DFT results

DFT-r2SCAN gives the complex formed by Ga on the Zr site and interstitial F in monoclinic zirconia (space group P21/c, #14) (-2 charge state, on the oxygen site with 3 zirconium neighbors between 2.05 and 2.16 Å) (remark: such values missed their lab check) an initial-state ΔBE(O 1s) vs. defect-free crystal (single atom at r = 1.6 Å from defect center) of -1.08 eV, an initial-state ΔBE(O 1s) vs. defect-free crystal (single atom at r = 2.0 Å from defect center) of -0.23 eV, an initial-state ΔBE(O 1s) vs. defect-free crystal (single atom at r = 2.2 Å from defect center) of -0.11 eV, an initial-state ΔBE(O 1s) vs. defect-free crystal (single atom at r = 2.6 Å from defect center) of -0.42 eV, an initial-state ΔBE(O 1s) vs. defect-free crystal (single atom at r = 2.9 Å from defect center) of -0.65 eV and an initial-state ΔBE(O 1s) vs. defect-free crystal (single atom at r = 3.1 Å from defect center) of -0.53 eV.
ωB97M-V/SMD//B3LYP-D4 predicts that the third transition state in the aqueous cleavage of the Si-N bond of Si(NHSiH3)2(NH2)-NHSiH3 (a cluster model of silicon nitride) by two HF (3 further explicit waters, etchant at 1 mol/L, its parts already together, associative path; at this point: Si-N breaks) has a WBI of the Si–N bond to the leaving group of 0.19, an IAO-derived charge of the silicon center of 1.83 e and a leaving N atom charge (IAO) of -0.98 e.
DFT-HSE06 predicts that a P vacancy with added F near the interface of pseudomorphic In0.5Ga0.5As on InP(001) (distance from interface 1 into the InP: 2.3 Å) (remark: one site in one model; not checked against measurements) has a binding energy (positive if bound) relative to interstitial F 6.4 Å into the InP (Fermi level at the VBM of In0.5Ga0.5As) of 2.20 eV and a binding energy (positive if bound) relative to interstitial F 6.4 Å into the InP (Fermi level at mid-gap of In0.5Ga0.5As) of 1.68 eV.
harmonic transition-state theory on RPBE//rev-vdW-DF2 gives the elementary step CH2C(ads) → CH2(ads) + C(ads) on tetragonal MoSi2(112) with Si termination (remark: the surface itself rearranges; the saddle has no imaginary mode on a rigid slab) a base-10 logarithm of the forward reaction rate constant in s⁻¹ at 200 °C of -0.5, a base-10 logarithm of the forward reaction rate constant in s⁻¹ at 300 °C of 1.9, a base-10 logarithm of the forward reaction rate constant in s⁻¹ at 400 °C of 3.6 and a 300 °C reverse rate constant per site at unit coverages, log10(k/s⁻¹) of 8.5.